bare (001) surface of the monoclinic polymorph of HfO2, ordered monolayer of the amine C6H7N (R-NH2 → RNH2*, R = phenyl) by rev-vdW-DF2 (remark: this kind of calculation missed its lab check; at one density or more, includes a rearrangement of the surface) → packing density with the lowest energy per molecule (out of 2.53 and 3.79) 2.53 molecules/nm²
bare Mo(110) substrate, ordered monolayer of the alkyne C20H38 (R-C≡CH → RCC* + ½ H2, R = octadecyl) by optB88-vdW on rev-vdW-DF2 geometries (remark: this kind of calculation missed its lab check) → packing density with the lowest energy per molecule (out of 3.58, 4.09 and 4.77) 3.58 molecules/nm²
bare Cu(111) substrate, ordered monolayer of the phosphonic acid C12H27O3P (R-PO(OH)2 → RPO3H* + ½ H2, R = dodecyl) by rev-vdW-DF2 (remark: this kind of calculation missed its lab check) → packing density with the lowest energy per molecule (out of 3.64, 4.55 and 5.21) 4.55 molecules/nm²
bare Ru(0001) substrate, ordered monolayer of the thiol C12H26S (R-SH → RS* + ½ H2, R = dodecyl) by r2SCAN+rVV10 on rev-vdW-DF2 geometries (remark: this kind of calculation missed its lab check) → packing density with the lowest energy per molecule (out of 3.97, 4.54 and 5.29) 4.54 molecules/nm²
bare α-Al2O3(0001), ordered monolayer of the carboxylic acid C3H6O2 (R-COOH → RCOO* + H*, R = ethyl, H* on a surface anion) by r2SCAN+rVV10 on rev-vdW-DF2 geometries (remark: this kind of calculation missed its lab check; at one density or more, a surface atom has sunk, which raises the work function, and another form may be as low) → packing density with the lowest energy per molecule (out of 2.56, 3.41 and 5.11) 3.41 molecules/nm²
bare (001) surface of the monoclinic polymorph of WO3, ordered monolayer of the carboxylic acid C13H26O2 (R-COOH → RCOO* + H*, R = dodecyl, H* on a surface anion) by BEEF-vdW on rev-vdW-DF2 geometries (remark: this kind of calculation missed its lab check; at one density or more, protons moved, so the layer isn't quite the equation's product) → packing density with the lowest energy per molecule (out of 1.84 and 3.69) 3.69 molecules/nm²
adsorbate-free TiN(100), ordered monolayer of the phosphonic acid C4H11O3P (R-PO(OH)2 → RPO3* + H2, R = butyl) by r2SCAN+rVV10 on rev-vdW-DF2 geometries (remark: this kind of calculation missed its lab check) → packing density with the lowest energy per molecule (out of 3.2, 3.74 and 4.48) 3.20 molecules/nm²
bare W(110) substrate, ordered monolayer of the alcohol C12H26O (R-OH → RO* + ½ H2, R = dodecyl) by BEEF-vdW on rev-vdW-DF2 geometries (remark: this kind of calculation missed its lab check) → packing density with the lowest energy per molecule (out of 3.54, 4.04 and 4.72) 3.54 molecules/nm²
clean TiO2 anatase (101), ordered monolayer of the carboxylic acid C13H26O2 (R-COOH → RCOO* + H*, R = dodecyl, H* on a surface anion) by rev-vdW-DF2 (remark: this kind of calculation missed its lab check) → packing density with the lowest energy per molecule (out of 2.58, 3.45 and 5.17) 3.45 molecules/nm²
bare Ag(111) substrate, ordered monolayer of the carboxylic acid C19H38O2 (R-COOH → RCOO* + ½ H2, R = octadecyl) by BEEF-vdW on rev-vdW-DF2 geometries (remark: this kind of calculation missed its lab check) → packing density with the lowest energy per molecule (out of 3.97, 4.63 and 5.56) 4.63 molecules/nm²
bare monoclinic ZrO2(-111), ordered monolayer of the amine C18H39N (R-NH2 → RNH2*, R = octadecyl) by BEEF-vdW on rev-vdW-DF2 geometries (remark: this kind of calculation missed its lab check) → packing density with the lowest energy per molecule (out of 2.25 and 4.51) 2.25 molecules/nm²